Simulation summary

1. ruthenium metal (Ru) in #194, Sc_Ru at the unstable stacking fault along the 1/3[$\bar{1}$2$\bar{1}$0] slip path on (10$\bar{1}$0): PBEsol on r²SCAN geometries (remark: not checked against measurements; the reference site may not be converged) E$_{seg}$ at the site nearest the fault plane, negative for binding -0.878 eV
2. 4H-SiC in P63mc, Au on C's site, 4H polytype, hexagonal (h) C site, charge +1, no free-carrier scattering, 1e20 defects/cm³, averaged over directions: PBEsol (partly with r²SCAN force constants) + T-matrix and Boltzmann transport (remark: the same calculation in r2SCAN missed its lab check on dopants that give free carriers; the defect's scattering is probably a little low; from a small supercell, whose images affect the defect strongly) lattice thermal conductivity reduction at room temperature 81 %, additional thermal resistivity at room temperature 9.9 m K/kW
3. amorphous Al2O3 on amorphous In3GaZn2O8, Zn atom (bonded to 3 O at 1.94 to 2.00 Å and 1 In at 2.75 Å; 2.1 Å from the defect's centre; 1.5 Å into the amorphous In3GaZn2O8 from the interface) at an O vacancy with added 2 H (charge +2; 2.0 Å into the amorphous In3GaZn2O8 from the interface) in a stack: r²SCAN ΔSCF on HSE06 geometries (remark: atoms' shifts narrowly missed their lab check; one small model of the interface; includes a wider rearrangement of the stack; the passivant doesn't stay bonded at the defect) Zn 2p core-electron binding energy shift (ΔCEBE), zeroed at the interior average of the amorphous In$_{3}$GaZn$_{2}$O$_{8}$ film without the defect 0.59 eV
4. clean (100) surface of MgO, surface Mg atom (bonded to 5 O; 2.2 Å below the adsorbate-free surface's top heavy atom) beside the adsorbed product of the step SiMe3(NMe2) → SiMe3* + NMe2*, coverage 0.71 per nm²: r²SCAN ΔSCF on r²SCAN+rVV10 geometries (remark: its lab check passed, but had no case like this; the product may have lower forms) ΔE$_{B}$(Mg 2p3/2) relative to the substrate line 0.44 eV, ΔBE_initial(Mg 2p3/2) vs. substrate peak 0.46 eV, final-state component of the Mg 2p3/2 CLS (referenced to the substrate line) -0.02 eV